[r²SCAN] TiGeO4 in Cmmm: ε_inf = 5.38, ionic contribution to the dielectric constant = 50.7, refractive index (RI) = 2.32, Δn = 0.267, sub-bandgap reflectance = 0.158, αel = 8.40 Å³ per formula unit
[HSE] FeBa2F6 in Cmce: ε_inf = 2.23, refractive index (RI) = 1.49, Δn = 0.008, sub-bandgap reflectance = 0.039, αel = 11.3 Å³ per formula unit
[r²SCAN] hexagonal perovskite Ta4Ba5O15: ε_inf = 4.39, ionic contribution to the dielectric constant = 34.5, refractive index (RI) = 2.10, Δn = 0.109, sub-bandgap reflectance = 0.125, αel = 43.7 Å³ per formula unit
[r2SCAN+U and HSE06] orthorhombic YMnO3 in Pnma: ε_inf = 4.92, ionic contribution to the dielectric constant = 12.3, refractive index (RI) = 2.22, Δn = 0.085, sub-bandgap reflectance = 0.143, αel = 7.69 Å³ per formula unit [lab value: YMnO3 (hexagonal, P63cm): refractive index = 4 (far infrared, 15 to 50 cm-1, far-infrared transmission)]
[r²SCAN] Ni2In-type BaF2 (remark: has imaginary modes): ε_inf = 2.59, refractive index (RI) = 1.61, Δn = 0.050, sub-bandgap reflectance = 0.054, αel = 4.17 Å³ per formula unit, wavenumber of the highest-lying longitudinal polar phonon = 404 1/cm [lab value: BaF2 (Fm-3m): electronic permittivity = 2.15; BaF2 (fluorite, Fm-3m): zone-centre LO phonon = 333 cm⁻¹ (100 K); BaF2 (phase not stated): refractive index = 1.4741 (cubic)]
[r²SCAN] LaMg2H7 in P41212: ε_inf = 5.47, ionic contribution to the dielectric constant = 11.5, refractive index (RI) = 2.34, Δn = 0.033, sub-bandgap reflectance = 0.161, αel = 13.7 Å³ per formula unit
[r²SCAN] Ga2Ca3Ge4O14 in C2: ε_inf = 3.32, refractive index (RI) = 1.82, Δn = 0.029, sub-bandgap reflectance = 0.085, αel = 29.3 Å³ per formula unit, wavenumber of the highest-lying longitudinal polar phonon = 854 1/cm [lab value: Ga2Ca3Ge4O14 (P321): refractive index = 1.7996 (at 589 nm, middle principal value)]
[HSE] CuRhF6 in R-3: ε_inf = 9.22, refractive index (RI) = 3.04, Δn = 0.354, sub-bandgap reflectance = 0.254, αel = 16.0 Å³ per formula unit